First-principles data

Within DFT (r2SCAN), calcium nickel rhodium germanide (Ca$_2$Ni$_2$RhGe$_2$) in Pmma is found to have a Ni-site V$_{zz}$ of 3.02 ×10²¹ V/m², a quadrupole asymmetry parameter for nickel of 0.97, a Ni NQCC (absolute value) of 11.8 MHz, a highest ν$_{NQR}$(Ni) of 6.78 MHz, a Rh-site V$_{zz}$ of 3.78 ×10²¹ V/m² and a quadrupole asymmetry parameter for rhodium of 0.13.
Ti2TaMo in Immm was studied in DFT (r2SCAN), where its plasma frequency equals 4.74 eV, its root mean square (RMS) electron velocity on the Fermi surface equals 3.64 ×10⁵ m/s, its ρ$_0$ × λ equals 8.59 ×10⁻¹⁶ Ω m², its minimum unscreened plasma frequency equals 3.65 eV, its Drude plasma energy (maximum over directions) equals 5.68 eV and its product of resistivity and electron mean free path along the most favourable axis equals 5.63 ×10⁻¹⁶ Ω m².
Within DFT (r2SCAN), lanthanum iridium copper silicide (LaIrCuSi$_2$) in I$\bar{4}$m2 is found to have an average volume per atom of 17.4 Å³ per atom.
Within DFT (r2SCAN), Sc$_3$Ni$_3$Zn intermetallic in Cmcm is found to have a N_3d(E$_F$) of Sc in states/(eV·Sc atom) of 0.67, a N_3d(E$_F$) of Ni in states/(eV·Ni atom) of 0.27 and a N_3d(E$_F$) of Zn in states/(eV·Zn atom) of 0.011.